Calculated properties

| Formula | System | Functional | Remark | Dopant or impurity segregation energy, bulk Cu substitutional site as zero (negative if trapped) [eV] |
|---|---|---|---|---|
| Cl segregated at the Σ9 (114)[1-10] symmetric tilt grain boundary in fcc Cu | solute swapped for a Cu atom 1.0 Å from the plane of the boundary, one per 1.08 nm² of boundary area | DFT-r2SCAN | this method missed its lab check | -0.46 |